GdB6 [Pm-3m] / AM05 / bulk elastic modulus 173 GPa; vs expt.: bulk modulus = 190 GPa (single crystal, 298 K, X-ray compression)